First-principles data

trigonal ordered ZnS0.5Se0.5 [P3m1], biaxial ε∥ = -1%, (0001) plane by PBE => strain normal to the (0001) plane 0.570 %
rhombohedral ordered ZnS0.5Te0.5 [R3m] by PBE0@PBE => theoretical smallest direct gap 1.869 eV